Task: estimate the HSE06 result for a near-interfacial V_Ge center in a GeO$_{2}$-on-Ge(001) stack (3.5 Å into the Ge from interface 1, at a site bonded to 4 Ge) (remark: one site in one model; one charge is only metastable; a nearby site is lower; a lower state of another sort isn't counted; not converged with the cell's size; this method missed its lab check).
Answer: vertical level above valence band of Ge (charge +1 to 0) -0.04 eV, relaxation energy after the vertical transition (charge +1 to 0) 0.33 eV and mass-weighted displacement ΔQ between the charge states (+1/0) 4.7 amu^½ Å

Task: estimate the ωB97M(2) with measured sublimation enthalpies result for the reaction Ru(PhEt)(chd)(g) + 5/2 CH3OH(g) → Ru(s) + 7 C2H4(g) + 5/2 CO(g) (PhEt: ethylbenzene, chd: 1,3-cyclohexadiene) (remark: the same calculation in ωB97M-V missed its lab check).
Answer: reaction enthalpy at 298 K 4.79 eV

Q: What does PBEsol on HSE06 geometries give for a complex of a Ge dopant on a Zr site and a C dopant on an O site in monoclinic ZrO$_{2}$ (space group P2$_{1}$/c, No. 14) (charge +1, spin 1/2, on the O site with 4 Zr at a mean 2.21 Å, about C1 symmetry, nucleus: Ge with 3 O at 1.78 to 1.81 Å and 1 C at 1.90 Å, part of the defect, 1.9 Å from the atom with the most spin) (remark: this charge is never the stable one)?
A: The quadrupole coupling eQVzz/h of ⁷³Ge is 71.5 MHz and the net spin on the atom (in its Voronoi cell) is 0.014 electrons.

Q: What does r2SCAN on r2SCAN+rVV10 geometries give for an O atom (in C5HF6O2; bonded to C, and to Hf of the surface) of reacted hexafluoroacetylacetone (enol) (split into C5HF6O2 (on Hf) and H (on O)) on hydroxylated (001) face of monoclinic-phase HfO$_{2}$ bearing 7.6 bridging OH groups per square nanometer (coverage 0.95 per nm²) (remark: other products may be lower)?
A: The Bader charge of O (ground state) is -1.23 e, the Bader charge of O (with the core hole, counting its charge) is -0.73 e and the adsorbate's gain of Bader electrons with the core hole (which overstates the charge transfer) is 0.13.

Q: What does B3LYP-D4/C-PCM give for Si–O bond cleavage in SiH$_{2}$(GeH$_{3}$)-OH (a cluster model of SiGe) by HF together with H$_{3}$O⁺ in aqueous solution (3 further explicit waters, etchant at 1 mol/L, its parts already together, associative path) (remark: this method missed its lab check)?
A: The Gibbs energy rise at 25 °C (between the two points that set ωB97M-V's barrier) is 49.6 kJ/mol.

Task: estimate the LC-ωPBE-D3(BJ)/SMD//B3LYP-D4 result for aqueous Ge–O cleavage of Ge(OH)$_{3}$-OH by the HF/H$_{3}$O⁺ pair (3 further explicit waters, etchant at 1 mol/L, its parts already together, associative path) (remark: this method missed its lab check).
Answer: Gibbs energy of the reactant complex relative to the separated reactants (25 °C) 23.2 kJ/mol, Gibbs energy of the first transition state relative to the separated reactants (Ge-F forms and 2 H transfers, 25 °C) 39.1 kJ/mol, Gibbs energy of the intermediate relative to the separated reactants (adduct, 25 °C) 5.3 kJ/mol, Gibbs energy of the second transition state relative to the separated reactants (Ge-O breaks, 25 °C) 24.6 kJ/mol and Gibbs energy of the product complex relative to the separated reactants (25 °C) 11.8 kJ/mol

Task: estimate the transition-state theory on rev-vdW-DF2//r2SCAN+rVV10 result for the reaction Si-H* + SiCl4 → Si-SiCl3* + HCl (ligand exchange on a hydrogen-ended surface) on Si$_{0.5}$Ge$_{0.5}$(100)(2×1)-H with all dimer atoms singly H-terminated (1.22 nm² cell) (remark: not checked against measurements; one random arrangement of the alloy).
Answer: log10 of the rate of crossing the barrier in s⁻¹ (from the gas at 1 Torr, per free site, 100 °C) -18.4, log10 of the rate of crossing the barrier in s⁻¹ (from the gas at 1 Torr, per free site, 200 °C) -14.0, log10 of the rate of crossing the barrier in s⁻¹ (from the gas at 1 Torr, per free site, 300 °C) -11.1, log10 of the rate of crossing the barrier in s⁻¹ (from the gas at 1 Torr, per free site, 400 °C) -9.1, log10 of the rate constant of crossing the barrier in s⁻¹ (from the adsorbed state, 100 °C) -10.7 and log10 of the rate constant of crossing the barrier in s⁻¹ (from the adsorbed state, 200 °C) -5.7

Q: What does HSE06 on r2SCAN geometries give for a Ga atom (bonded to 4 O; 2.42 Å from the defect) at interstitial H (charge -1; as a hydroxyl; nearest metals Ga at 2.3 Å, Ga at 2.4 Å, Ga at 2.6 Å, Zn at 2.7 Å and Ga at 3.1 Å) in amorphous ternary oxide containing gallium and zinc in a mole ratio of 5 to 1 (remark: such values missed their lab check; a learned potential made the glass; metals trap two of the electrons)?
A: The quadrupole coupling C_Q of ⁷¹Ga is 9.6 MHz.

Task: estimate the HSE06 on r2SCAN geometries result for a Ga atom (bonded to 3 O and 1 H; to 4 O without the defect; 1.74 Å from the defect) at an O vacancy holding one H (charge +1; as H on metal; the missing O was bonded to 2 Ga and 1 Zn; nearest metals Ga at 1.9 Å, Ga at 2.0 Å, Zn at 2.6 Å, Zn at 3.0 Å and Zn at 3.4 Å) in amorphous ternary oxide containing gallium and zinc in a mole ratio of 1 to 5 (remark: such values missed their lab check; a learned potential made the glass).
Answer: quadrupole coupling C_Q of ⁷¹Ga 23.5 MHz

Task: estimate the HSE06 result for a complex of a substitutional P impurity and a substitutional Bi impurity in Ge (in its lowest form at each charge) (remark: the pair may not be bound).
Answer: isotropic principal value of the elastic dipole (positive if it expands the crystal) (charge +2, Fermi level at the valence band top) 6.8 eV

Task: estimate the HSE06 on r2SCAN+rVV10 geometries result for germanium-doped zinc blende ZnO, 2.08% of cation sites, with vacancy compensation on 2.08% of cation sites (stress-free, one quasi-random Zn46GeO48 cell) (remark: not checked against measurements).
Answer: energy relative to the wurtzite phase 25.3 meV per formula unit

Q: What does r2SCAN+rVV10 + harmonic transition-state theory on rescaled r2SCAN geometries and vibrations give for He hopping between interstitial positions in Al (space group Fm$\bar{3}$m, No. 225) (remark: not checked against measurements; rough, as the barrier is comparable to kT; most of the impurity would be trapped at vacancies, so a measured diffusivity would be lower)?
A: The log10 of the diffusivity in m²/s (100 °C) is -7.8, the log10 of the diffusivity in m²/s (400 °C) is -7.2, the log10 of the diffusivity in m²/s (800 °C) is -6.9, the activation energy of diffusion (Arrhenius slope at 400 °C) is 0.10 eV and the log10 of the diffusion prefactor D0 in m²/s (400 °C) is -6.5.

Task: estimate the r2SCAN result for the C-O pair (C off-centre on a vacant Ni site and O off-centre on a vacant Ni site) in NiAl (space group Pm-3m) (CsCl type structure, 108-site supercell, 2.73 Å apart, on lattice sites 2.86 Å apart, sharing no host neighbours, C beside 1 Ni and 4 Al, O beside 4 Al).
Answer: change in the relaxation volume on pairing -1.9 Å³, largest displacement of a host atom 0.29 Å, Bader charge of C -2.41 e, shortest C-Ni distance 1.90 Å, displacement of C off the lattice site 1.25 Å and Bader charge of O -1.79 e

Q: What does ωB97M-V/SMD//B3LYP-D4 give for the second transition state in the aqueous cleavage of the Si-N bond of SiF2-NH in the ring SiF2NH(SiH2NH)3 (a cluster model of silicon nitride) by water (3 further explicit waters, in pure water, associative path; at this point: H transfer)?
A: The Si-N Wiberg bond order (bond to the leaving group) is 0.76, the intrinsic atomic orbital charge on the central Si is 1.87 e and the intrinsic atomic orbital charge on the leaving N is -1.18 e.

Task: estimate the HSE06 result for a Mn interstitial defect in ZnSe (remark: a lower state may be missing; a further charge may be stable; this method missed its lab check).
Answer: highest stable charge 2 e and lowest stable charge 0.00 e

Q: What does HSE06 give for interstitial W in cubic SrTiO3 (space group Pm-3m) (with the pure elements as reservoirs) (remark: a lower state may be missing; a hybrid suits this metal reservoir poorly; not checked against measurements)?
A: The formation energy with Fermi level at valence band top (charge +3) is -1.27 eV.

Task: estimate the DD-PBE0 result for an O vacancy holding one H in amorphous In-Ga-Zn oxide (In:Ga:Zn = 4:2:3) (remark: a learned potential made the glass; not checked against measurements; in r2SCAN it would probably ionise first at some sites).
Answer: standard deviation over sites of the lowest single-hop barrier (charge +1, H moves among the metals) 0.52 eV

Q: What does RPBE on r2SCAN+rVV10 geometries give for one Nb atom on free-standing graphene with a divacancy whose 4 rim atoms are replaced by N and O in turn (remark: not checked against measurements; leaving the opening costs more)?
A: The barrier to pass through the sheet from its deepest site is 2.94 eV.

Task: estimate the optB88-vdW//rev-vdW-DF2 result for Co(CH$_{2}$CHCH$_{2}$)(CO)$_{3}$* → Co(CH$_{2}$CHCH)(CO)$_{3}$* + H* on Si-precovered Co/Si-terminated CoSi(100) (14.1 Si/nm²) (1.56 nm² cell) (remark: the same calculation in rev-vdW-DF2 missed its lab check on clean surfaces' barriers; the surface itself rearranges).
Answer: activation barrier from the adsorbed reactant 1.01 eV

Task: estimate the DD-PBE0 on HSE06 geometries result for an Au dopant on a Si site in 3C-SiC (space group F$\bar{4}$3m, No. 216) (3C polytype, charge -2, spin 1/2, about Cs symmetry, nucleus: Au with 4 C at 2.14 to 2.15 Å, part of the defect, 2.14 Å from the atom with the most spin).
Answer: net spin on the atom (in its Voronoi cell) 0.229 electrons

Task: estimate the r2SCAN result for Fe hopping between interstitial positions in CoSi$_{2}$ (space group Fm$\bar{3}$m, No. 225).
Answer: Bader charge of Fe (in the lowest state) -0.09 e, magnetic moment of Fe (in the lowest state) 0 μB, relaxation volume (in the lowest state) 2.6 Å³, shortest Fe-Si distance (in the lowest state) 2.39 Å and shortest Fe-Co distance (in the lowest state) 2.60 Å

Q: What does HSE06 on r2SCAN geometries give for interstitially incorporated Rh in amorphous CaMgSi$_{2}$O$_{6}$ (charge +2, Fermi level at mid-gap, mean over cells' lowest sites) (remark: not checked against measurements; a learned potential made the glass)?
A: The solution energy (against a free Rh atom) is -2.29 eV.

Task: estimate the r2SCAN on PBEsol geometries result for randomly distributed substitutional Cu on Rh sites in Rh (space group Fm$\bar{3}$m, No. 225) (2.9 per 100 lattice sites).
Answer: density of states at the Fermi level 1.2 states/(eV atom)

Q: What does RPBE//r2SCAN+rVV10 give for the etch step HCl(g) → Cl (on 1 W) + H (on 1 W) (HCl splitting its H-Cl bond, starting over W and N) on bare tetragonal W2N(001), of the β-Mo2N type (1.46 nm² cell) (remark: not checked against measurements; its electronic state is in doubt; the surface is metastable, as it has a lower form)?
A: The reaction energy (from the separated reactants to the product) is -1.98 eV.